DFT results

According to HSEsol, a nanosheet of NbSe5 (remark: doubtful) has a work function of 4.40 eV.
At the DFT (r2SCAN) level, the monoclinic Ti5Nb2 (001) surface (C2/c, monoclinic) (10.7 Å thick film) (remark: doubtful: the cells may differ in a second way, such as a distortion that only some of them made, so their differences needn't come from the stated change) shows a work function of 3.57 eV.
According to hybrid DFT (HSE06), a (311)-oriented film of purple gold (~13 Å thick, outermost Al replaced by Sn) has a work function of 4.71 eV.
According to DFT (LDA), the (11-20) surface of Ti2VMoC4 (R3m) (7.5 Å film) has a work function of 4.32 eV.
At the DFT (r2SCAN) level, the monoclinic Sr4Ca3Zn2 (010) surface (C2/m, monoclinic) (6.3 Å thick film) shows a work function of 2.76 eV.
According to DFT (PBEsol), the tetragonal ErAu4 (110) surface (I4/m, tetragonal) (9.4 Å thick film) has a work function of 4.91 eV.
At the vdW-DF level, the cubic CaLaInGa (110) surface (F-43m, cubic) (5.3 Å thick film) shows a work function of 2.67 eV.
According to GAM, the tetragonal Fe3Co2Ni3 (110) surface (P4mm, tetragonal) (6.9 Å thick film) has a work function of 4.32 eV.
At the DFT (PBEsol) level, the tetragonal RuPtNi2Al2 (110) surface (P4mm, tetragonal) (9.9 Å thick film) shows a work function of 4.96 eV.
At the hybrid DFT (HSE06) level, the tetragonal CuAuSn (100) surface (I4/mmm, tetragonal) (6.1 Å thick film) (remark: doubtful: the k-mesh, or the interpolation on it, may be too coarse) shows a work function of 4.52 eV.
At the DFT (r2SCAN) level, the trigonal Cu2SnBi (10-10) surface (P-3m1, trigonal) (11.0 Å thick film) shows a work function of 4.30 eV.
At the WC level, the tetragonal Y2RhAl4Ge2 (100) surface (I4/mmm, tetragonal) (8.3 Å thick film) shows a work function of 3.75 eV.
According to hybrid DFT (HSE06), the tetragonal MgPt2In (100) surface (I4/mmm, tetragonal) (6.2 Å thick film) has a work function of 4.10 eV.
According to DFT (PBEsol), the tetragonal Mg4Rh3Cu (100) surface (I4/mmm, tetragonal) (10.9 Å thick film) has a work function of 4.19 eV.
According to r2SCAN+rVV10, a sheet of ZrTe (P4/nmm) (3 layers) has a work function of 3.65 eV.
According to DFT (r2SCAN), the hexagonal VIr3 (10-10) surface (P63/mmc, hexagonal) (9.4 Å thick film) has a work function of 5.18 eV.
At the GAM level, the rhombohedral Co3Pt3Ni (11-20) surface (R3m, rhombohedral) (6.6 Å thick film) shows a work function of 4.59 eV.
According to BEEF-vdW, the (100) surface of Sc2PdCu2 (P4/mbm) (13.7 Å film) has a work function of 3.30 eV.
According to hybrid DFT (HSE06), the (100) surface of TaIr5 (Cmmm) (7.7 Å film) has a work function of 5.16 eV.
According to DFT (r2SCAN), the (110) surface of Ca2In2Bi3 (C2/m) (8.7 Å film) has a work function of 3.85 eV.
At the hybrid DFT (HSE06) level, a (10-10)-oriented film of MgLaPd2Ge2 (thickness ≈ 8 Å, indices referred to the ordered cell) shows a work function of 4.59 eV.
At the DFT (r2SCAN) level, the monoclinic MgSc5N6 (010) surface (C2/m, monoclinic) (14.2 Å thick film) shows a work function of 4.26 eV.
At the hybrid DFT (HSE06) level, a (010)-oriented film of Hf2NiGeSi (~8 Å thick, indexed on the ordered crystal's axes, outermost Ge replaced by V) shows a work function of 4.15 eV.
According to DFT (PBEsol), the (100) surface of Hf3Zr2Mn (Cmmm) (7.3 Å film) has a work function of 4.24 eV.
At the DFT (PBEsol) level, the rhombohedral Sc2SbS (11-20) surface (R3m, rhombohedral) (3.7 Å thick film) shows a work function of 4.07 eV.
At the hybrid DFT (HSE06) level, the orthorhombic VPd5 (010) surface (Cmmm, orthorhombic) (5.7 Å thick film) (remark: doubtful) shows a work function of 4.86 eV.
According to hybrid DFT (HSE06), the rhombohedral NiAgCu2 (11-20) surface (R-3m, rhombohedral) (5.2 Å thick film) (remark: doubtful) has a work function of 4.14 eV.
At the r2SCAN+SOC level, the cubic IrBiTe (001) surface (P213, cubic) (9.8 Å thick film) shows a work function of 4.51 eV.
At the DFT (r2SCAN) level, the tetragonal CaScSe2 (110) surface (P4/mmm, tetragonal) (5.6 Å thick film) shows a work function of 2.64 eV.
According to DFT (r2SCAN), the tetragonal RuIrCu (100) surface (P4/nmm, tetragonal) (10.7 Å thick film) has a work function of 4.57 eV.
According to DFT (PBEsol), the orthorhombic RuNi4 (001) surface (Immm, orthorhombic) (18.6 Å thick film) has a work function of 4.36 eV.
According to DFT (r2SCAN), the orthorhombic Co6GaAl5 (010) surface (Cmmm, orthorhombic) (12.0 Å thick film) has a work function of 4.94 eV.